Calculated properties

gas-phase reaction Ti(N(CH3)2)4 + SiH3NHSiH3 → Ti(N(SiH3)2)(N(CH3)2)3 + HN(CH3)2, second reactant: a molecular model of an imide bridge; surface modeled: silicon nitride; PW6B95-D3(BJ) on a saddle from the learned potential OrbMol-v2 (remark: not checked against measurements; DFT didn't confirm this saddle); transition-state energy without ZPE or thermal corrections vs. the free reactants (singlet route, step 1 of 2): 15.8 kJ mol⁻¹
F_i defect in amorphous In-Ga-Zn oxide, cation ratio In:Ga:Zn = 1:3:6; r2SCAN (remark: a learned potential made the glass; not checked against measurements; a lower hop is often missed; one hop doesn't show how mobile it is); site-to-site standard deviation of the lowest single-hop migration barrier of F in charge state -1: 0.45 eV
the reaction CH2N(CH2)CH2* → CH2NCH2* + CH2* on Al/Cu-terminated η2-CuAl(001) (axes b < c < a); rev-vdW-DF2 (remark: this method missed its lab check; a much lower path may exist); Ea from the adsorbed reactant: 1.63 eV
TiSi2O6 (amorphous), one Kr atom, at one cell's bottleneck, in a ring of 2 Ti, 4 Si and 6 O atoms, centred 2.2 Å from the nearest atom of the undisturbed glass, closest contact Kr to O 2.73 Å; r²SCAN+rVV10 (remark: a learned potential made the glass; bonds of the glass change); diffusion jump length λ: 6.9 angstrom; largest shift in position of a glass atom from before to after the hop: 0.4 angstrom; single-hop migration barrier from the shallower site (coarser settings): 1.89 eV; barrier height of that single hop above the lower of its two minima, at coarser numerical settings: 1.94 eV
interstitial H near the interface of SiO2 on Si0.5Ge0.5(001) strained to Si, 1.1 Å into the amorphous SiO2 from interface 2, bonded to 2 Si at charge +1, bonded to 1 Si at charge -1, Fermi level at the VBM of Si0.5Ge0.5, against H2 molecules; HISS (remark: one site in one model; its rebonding leaves an atom further out short of a bond; its depth differs with its charge; not checked against measurements); defect formation energy in charge state -1: 1.72 eV
hydroxylated rutile SnO2(110), with 4.7 terminal OH and 4.7 bridging OH per nm², ordered monolayer of the aminosilane C22H49NSi (O-H* + R-SiMe2(NMe2) → O-SiMe2R* + HNMe2, R = octadecyl); r²SCAN+rVV10 on rev-vdW-DF2 geometries (remark: not checked against measurements; sensitive to the slab's thickness; a small difference, which magnifies errors); energy change per molecule added on taking the packing density from 2.33 to 3.11 per nm² (negative if energy is released): -0.9 eV
adlayer of MeCp on Si-terminated HfSi(210) (axes b < c < a), 2.14 nm² cell; RPBE//rev-vdW-DF2 (remark: not checked against measurements; a forced packing, past saturation); average formation energy per adsorbate at a coverage of 4.2 nm⁻², relative to gas-phase CH4 and H2: 7.99 eV
Ge (germanium), tungsten substitutional, at the measured lattice, charge -1, spin 1/2, about D2d symmetry, nucleus: Ge with 4 Ge at 2.45 Å, 6.18 Å from the atom with the most spin, mean of 8 alike; r²SCAN on HSE06 geometries; Voronoi atomic spin population ρ: -0.001 electrons
N on Si's site near the interface of pseudomorphic Si0.75Ge0.25 on Si(001), 2.4 Å into the Si0.75Ge0.25 from interface 1, at a site bonded to 4 Si; r2SCAN (remark: one site in one model; one charge is only metastable; the same calculation in HSE06 missed its lab check); +1/0 trap level above the Si0.75Ge0.25 valence band edge: -0.10 eV
an O vacancy with added N near the interface of amorphous La2O3 on amorphous SiO2, 1.8 Å into the amorphous La2O3 from interface 1; r2SCAN (remark: one site in one model; a metastable level in HSE06; includes a wider rearrangement of the stack; the same calculation in HSE06 missed its lab check); (+2/+1) charge transition level above the a-La2O3 VBM: 1.37 eV; (+1/0) charge transition level above the a-La2O3 VBM: 2.34 eV
Cl-for-O substitution in amorphous In-Ga oxide with 3 In to every 1 Ga, at an O site originally bonded to In at 2.15 Å, In at 2.16 Å, In at 2.17 Å, In at 2.21 Å, Fermi level at the conduction band minimum, against ½Cl2 and ½O2; DD-PBE0 (remark: a learned potential made the glass; not checked against measurements; one site in one model; includes a lasting rearrangement of the glass); formation energy in charge state +1: 2.18 eV
Y+W co-substituted Hf0.5Zr0.5O2 with the tetragonal P42/nmc structure (cation-site fractions: 6.25% Y, 3.12% W), stress-free, one quasi-random Zr15Hf14Y2WO64 cell; HSE06 on r²SCAN+rVV10 geometries (remark: the same calculation in r2SCAN+rVV10 missed its lab check); relative energy (polar Pca2_1 phase = 0): 27.9 meV per formula unit
InCl2(H2O)-NH2(aq), before any attack on the bond shown by the dash; B3LYP-D4/C-PCM; In–N distance to the leaving group: 2.212 angstrom
amorphous Ta4N with one Ta atom replaced by Re, mean over sites; RPBE on r²SCAN geometries (remark: not checked against measurements; a learned potential made the glass; sites were chosen for an easy hop of the host's atom); ΔE‡ for the hop into a neighboring Ta vacancy: 1.55 eV
ZrC in Fm-3m, Hf migration by the vacancy mechanism, on Zr's site, paired with a vacancy of Zr, rich limits set by the pure elements or spontaneous vacancies, ignoring other compounds; optB86b-vdW on r²SCAN geometries (remark: the same calculation in r2SCAN missed its lab check; a lower resting form isn't counted; a lower path may be missing; diffusion in real samples may be far faster); Q with thermal equilibrium vacancies (Zr-rich limit): 12.47 eV; Q with thermal equilibrium vacancies (C-rich limit): 11.28 eV
the reaction Rh(C2H4)2* → Rh(C2H4)* + C2H4* on Al/Rh-terminated RhAl(110) precovered with 11.9 Al per nm², 1.01 nm² cell; optB88-vdW//rev-vdW-DF2 (remark: the same calculation in rev-vdW-DF2 missed its lab check on clean surfaces' barriers); Ea from the adsorbed reactant: 0.52 eV; reverse barrier referenced to the products adsorbed separately: 1.28 eV
cluster of 5 Mn atoms on a MoTe2 monolayer, lowest form found, unreacted with the surface; r²SCAN+rVV10 (remark: this method missed its lab check; an atom lies within the surface; includes the cost of raising sunken adatoms to the surface; rests on an intact structure that is metastable against reacting with the surface); binding energy per atom relative to isolated adatoms (positive = bound): -0.76 eV; dissociation energy for loss of one atom as an isolated adatom: -0.47 eV
gas-phase dissociative electron attachment e⁻ + SiF3(hmds) → SiF2(hmds)⁻ + F, hmds: bis(trimethylsilyl)amido; B2GP-PLYP-D3(BJ)//ωB97X-D3(BJ) (remark: not checked against measurements); thermochemical threshold at 0 K: 5.09 eV
TS2 for cleavage of the Si–N bond of Si(OH)3–NHSiH3 (silicon nitride cluster model) by aqueous H3PO4, 4 further explicit waters, etchant at 1 mol/L, associative path; at this point: Si-N breaks; B3LYP-D4/C-PCM; Si–N distance to the leaving group: 2.507 angstrom; imaginary frequency (absolute value): 125 cm-1
alpha-quartz germanium(IV) oxide, phosphorus–aluminum complex (P_Ge–Al_Ge), charge +1, spin 1/2, about C1 symmetry, nucleus: O with 1 Al at 1.71 Å and 1 Ge at 1.73 Å, 2.7 Å from the atom with the most spin; DD-PBE0 on HSE06 geometries (remark: HSE06, which gave the structure, may spread the hole too far); ¹⁷O A_iso: -13.1 MHz; ¹⁷O anisotropic hfi parameter (A∥ − a)/2: -12.0 MHz; ¹⁷O quadrupole coupling constant: -5.71 MHz; Voronoi atomic spin population ρ: 0.067 electrons
gaseous RhH(PH2)Cl3; r²SCAN-D4//ωB97X-D3(BJ) (remark: a ground state's spin is unsure; a species has a lower, rearranged form); singlet–triplet gap (ET − ES): -26.3 kJ mol⁻¹
ZrB2 (zirconium boride) in #191, calcium diffusion by exchange with a vacancy, on Zr's site, paired with a vacancy of Zr; RPBE on r²SCAN geometries (remark: not checked against measurements; activation energies built on it missed their lab check); migration barrier within the (001) plane: 5.52 eV; upper bound on the 3D migration barrier: 7.87 eV; maximum saddle-point energy of the dopant-moving jumps, with the lowest dopant–vacancy pair as zero: 3.37 eV
zinc-blende AlAs in F-43m, Cu on Al's site, charge -2, atom: As with 1 Cu at 2.39 Å and 3 Al at 2.41 Å, 2.4 Å from the defect; HSE06 ΔSCF on r²SCAN geometries (remark: such values missed their lab check; one k-point can split like atoms by about 0.3 eV); ΔBE(As 3d) vs. defect-free bulk: -1.21 eV
VSi2 in P6222, S migration by the interstitial mechanism, on the way S takes a site of Si and pushes that atom out, in the fastest direction, within the (001) plane, under 1 bar each of H2S and H2, as if the solution stayed dilute and no compound formed; RPBE + harmonic transition-state theory on rescaled r²SCAN geometries and vibrations (remark: not checked against measurements; an unconverged hop may be higher; reaching this path from the most stable site may cost more); log10 P (permeability in atoms/m/s, T = 100 °C): -60.1; log10 P (permeability in atoms/m/s, T = 400 °C): -24.8; log10 P (permeability in atoms/m/s, T = 800 °C): -8.4
sinoite (disilicon dinitride oxide), aluminum–aluminum complex (Al_Si–Al_Si), charge -1, spin 1/2, about C1 symmetry, nucleus: O with 1 Si at 1.59 Å and 1 Al at 1.70 Å, 2.81 Å from the atom with the most spin; HSE06; ¹⁷O A_iso: -10.4 MHz; ¹⁷O anisotropic hfi parameter (A∥ − a)/2: -2.62 MHz; ¹⁷O quadrupole coupling constant: -3.42 MHz; asymmetry parameter η: 0.17; Voronoi atomic spin population ρ: 0.014 electrons; site-projected net spin of s character (PAW sphere): 0.001 electrons
θ-Al2O3 in C2/m, Ni migration by the interstitial mechanism, path: the lowest for long-range travel along one line, charge +2; r2SCAN (remark: a rival form or path lies close; the supercell may bias an open shell's anisotropy; it may have changed its form; not checked against measurements); migration energy at -2% biaxial strain in the (001) plane: 1.116 eV
surface reaction CH3OH(ad) → CH2OH(ad) + H(ad) on ethylbenzene-modified Mo(321) (1.2 molecules nm⁻²), 1.67 nm² cell, PhEt: ethylbenzene; r²SCAN+rVV10//rev-vdW-DF2 (remark: the same calculation in rev-vdW-DF2 missed its lab check on clean surfaces' barriers; any barrier to entering the layer is left out); energy of the activated complex relative to the reactant in the gas phase: -0.37 eV
isolated Ti adatom at the A step of stepped Ag(111) (square microfacet); transition-state theory on RPBE with r²SCAN+rVV10's prefactor (remark: the same calculation in r2SCAN+rVV10 missed its lab check on barriers; the adatom is metastable, as it's lower once it enters or rearranges the surface); ledge-diffusion hop rate per path along the step bottom at 25 °C: 8.5e+07 s⁻¹; ledge-diffusion hop rate per path along the step bottom at 100 °C: 7.1e+08 s⁻¹; ledge-diffusion hop rate per path along the step bottom at 250 °C: 8e+09 s⁻¹; ledge-diffusion hop rate per path along the step bottom at 400 °C: 3.1e+10 s⁻¹
amorphous In-Ga oxide (In:Ga = 1:2), Ga atom (bonded to 4 O; 3.72 Å from the defect) at an O vacancy holding two H (charge +2; as one H on metal and a hydroxyl; the missing O was bonded to 3 Ga; nearest metals Ga at 2.0 Å, Ga at 2.1 Å, Ga at 2.3 Å, Ga at 2.8 Å and Ga at 3.1 Å); HSE06 on r²SCAN geometries (remark: such values missed their lab check; a learned potential made the glass); gallium-71 quadrupolar coupling C_Q: -27.6 MHz
the gas-phase dissociative ionization e⁻ + NbF4(NEtMe) → NbF3(NEtMe)⁺ + F + 2 e⁻; r²SCAN-D4//ωB97X-D3(BJ) (remark: not checked against measurements); thermochemical threshold at 0 K: 12.09 eV
2H-MoTe2 (P63/mmc) with 12.5% of the Mo atoms replaced by V (1.6×10²¹ cm⁻³), bulk layered crystal, periodic array of neutral dopants, at the undoped r2SCAN+rVV10 lattice; r²SCAN on r²SCAN+rVV10 geometries (remark: the same calculation in HSE06 missed its lab check); spin-orbit correction to the optical mass of the rigid-band host at equal hole concentration: 11 %
amorphous InGaZnO_x (In/Ga/Zn molar ratio 2/1/2), O atom (bonded to 1 In, 1 Ga and 1 Zn; 2.73 Å from the defect) at an O vacancy (charge 0; the missing O was bonded to 1 In, 1 Ga and 1 Zn; nearest metals Ga at 1.7 Å, Zn at 1.8 Å, Zn at 2.6 Å, In at 2.9 Å and Ga at 3.7 Å); r2SCAN (remark: not checked against measurements; a learned potential made the glass; with the core hole its sign may differ); initial-state O 1s core-level binding energy shift relative to the O average in the defect-free film: -0.02 eV; initial-state chemical shift of the O 1s XPS binding energy from the same atom's defect-free value: -0.10 eV